gaseous Ir(Me-amd), name: (N,N'-dimethylacetamidinato)iridium | ωB97M-V//ωB97X-D3(BJ) | S–T gap E_triplet − E_singlet (without ZPVE) 0.27 eV
gaseous Rh(CO)(PF3)⁺, singlet, cation of: carbonyl(trifluorophosphine)rhodium | PBE0-D3(BJ)//ωB97X-D3(BJ) | S–T gap E_triplet − E_singlet (without ZPVE) 0.31 eV
gaseous La(iPr-fmd), name: (N,N'-diisopropylformamidinato)lanthanum | ωB97M-V//ωB97X-D3(BJ) (remark: a ground state's spin is unsure) | S–T gap E_triplet − E_singlet (without ZPVE) 0.39 eV
gaseous HfCpMe2⁻, singlet, anion of: (cyclopentadienyl)dimethylhafnium | ωB97M-V//ωB97X-D3(BJ) | S–T gap E_triplet − E_singlet (without ZPVE) 0.31 eV
gaseous IrO2F2⁻, singlet, anion of: difluorodioxoiridium | r2SCAN-D4//ωB97X-D3(BJ) | S–T gap E_triplet − E_singlet (without ZPVE) 0.22 eV
gaseous IrH2F, name: fluorodihydridoiridium | r2SCAN-D4//ωB97X-D3(BJ) | S–T gap E_triplet − E_singlet (without ZPVE) 0.25 eV
gaseous Sc(OMe)2⁻, singlet, anion of: dimethoxoscandium | B2GP-PLYP-D3(BJ)//ωB97X-D3(BJ) | S–T gap E_triplet − E_singlet (without ZPVE) 0.77 eV
gaseous IrFCl3⁺, singlet, cation of: trichlorofluoroiridium | B2GP-PLYP-D3(BJ)//ωB97X-D3(BJ) | S–T gap E_triplet − E_singlet (without ZPVE) 0.29 eV
gaseous Ru(allyl)(CO)⁻, singlet, anion of: (allyl)(carbonyl)ruthenium | B2GP-PLYP-D3(BJ)//ωB97X-D3(BJ) (remark: a ground state's spin is unsure) | S–T gap E_triplet − E_singlet (without ZPVE) 0.50 eV
gaseous TaOBr2⁻, singlet, anion of: dibromooxotantalum | B2GP-PLYP-D3(BJ)//ωB97X-D3(BJ) | S–T gap E_triplet − E_singlet (without ZPVE) 0.23 eV
gaseous CHBr, name: bromomethylene | r2SCAN-D4//ωB97X-D3(BJ) (remark: a ground state's spin is unsure) | S–T gap E_triplet − E_singlet (without ZPVE) 0.00 eV
gaseous ZrMe3⁻, singlet, anion of: trimethylzirconium | ωB97M-V//ωB97X-D3(BJ) | S–T gap E_triplet − E_singlet (without ZPVE) 0.33 eV
gaseous HfCl2I⁻, singlet, anion of: dichloroiodohafnium | PBE0-D3(BJ)//ωB97X-D3(BJ) | S–T gap E_triplet − E_singlet (without ZPVE) 0.11 eV
gaseous NbO(NH2)2⁻, singlet, anion of: diamidooxoniobium | B2GP-PLYP-D3(BJ)//ωB97X-D3(BJ) | S–T gap E_triplet − E_singlet (without ZPVE) 0.50 eV
gaseous Sc(SH), name: (sulfanyl)scandium | PBE0-D3(BJ)//ωB97X-D3(BJ) (remark: a ground state's spin is unsure) | S–T gap E_triplet − E_singlet (without ZPVE) -0.03 eV
gaseous Hf(OH)⁺, singlet, cation of: hydroxohafnium | r2SCAN-D4//ωB97X-D3(BJ) | S–T gap E_triplet − E_singlet (without ZPVE) 0.16 eV
gaseous TeOF⁻, singlet, anion of: fluorooxotellurium | PBE0-D3(BJ)//ωB97X-D3(BJ) | S–T gap E_triplet − E_singlet (without ZPVE) 0.35 eV
gaseous ZrCl2(OMe)⁻, singlet, anion of: dichloro(methoxo)zirconium | ωB97M-V//ωB97X-D3(BJ) | S–T gap E_triplet − E_singlet (without ZPVE) 0.27 eV
gaseous La(OH)2⁻, singlet, anion of: dihydroxolanthanum | PBE0-D3(BJ)//ωB97X-D3(BJ) | S–T gap E_triplet − E_singlet (without ZPVE) 0.33 eV
gaseous Mo(NH2)4, name: tetraamidomolybdenum | r2SCAN-D4//ωB97X-D3(BJ) | S–T gap E_triplet − E_singlet (without ZPVE) 0.14 eV
gaseous PdCp(NH2), name: amido(cyclopentadienyl)palladium | ωB97M-V//ωB97X-D3(BJ) | S–T gap E_triplet − E_singlet (without ZPVE) 0.15 eV
gaseous TaFCl2, name: dichlorofluorotantalum | B2GP-PLYP-D3(BJ)//ωB97X-D3(BJ) (remark: a ground state's spin is unsure) | S–T gap E_triplet − E_singlet (without ZPVE) 0.08 eV
gaseous CHF=CF⁺, singlet, cation of: 1,2-difluorovinyl radical | ωB97M-V//ωB97X-D3(BJ) (remark: a ground state's spin is unsure) | S–T gap E_triplet − E_singlet (without ZPVE) 0.33 eV
gaseous OsO3F⁻, singlet, anion of: fluorotrioxoosmium | PBE0-D3(BJ)//ωB97X-D3(BJ) | S–T gap E_triplet − E_singlet (without ZPVE) 0.24 eV
gaseous HfCp(OH), name: (cyclopentadienyl)(hydroxo)hafnium | B2GP-PLYP-D3(BJ)//ωB97X-D3(BJ) | S–T gap E_triplet − E_singlet (without ZPVE) 0.19 eV
gaseous TaOCl, name: chlorooxotantalum | ωB97M-V//ωB97X-D3(BJ) (remark: a ground state's spin is unsure; spin-contaminated; lacks the spin-orbit correction) | S–T gap E_triplet − E_singlet (without ZPVE) 0.08 eV
gaseous Pt(MeCp)⁺, singlet, cation of: (methylcyclopentadienyl)platinum | PBE0-D3(BJ)//ωB97X-D3(BJ) | S–T gap E_triplet − E_singlet (without ZPVE) 0.19 eV
gaseous Ta(NtBu)⁺, singlet, cation of: (tert-butylimido)tantalum | ωB97M-V//ωB97X-D3(BJ) (remark: a ground state's spin is unsure; spin-contaminated) | S–T gap E_triplet − E_singlet (without ZPVE) 0.16 eV
gaseous TaCl2(NH2), name: amidodichlorotantalum | PBE0-D3(BJ)//ωB97X-D3(BJ) (remark: a ground state's spin is unsure) | S–T gap E_triplet − E_singlet (without ZPVE) -0.06 eV
gaseous Ta(NtBu)(OH), name: (tert-butylimido)(hydroxo)tantalum | B2GP-PLYP-D3(BJ)//ωB97X-D3(BJ) | S–T gap E_triplet − E_singlet (without ZPVE) 0.37 eV
gaseous ScH2⁻, singlet, anion of: scandium dihydride | ωB97M-V//ωB97X-D3(BJ) (remark: spin-contaminated) | S–T gap E_triplet − E_singlet (without ZPVE) 0.18 eV
gaseous HfCpH2⁻, singlet, anion of: (cyclopentadienyl)dihydridohafnium | ωB97M-V//ωB97X-D3(BJ) (remark: a ground state's spin is unsure) | S–T gap E_triplet − E_singlet (without ZPVE) 0.05 eV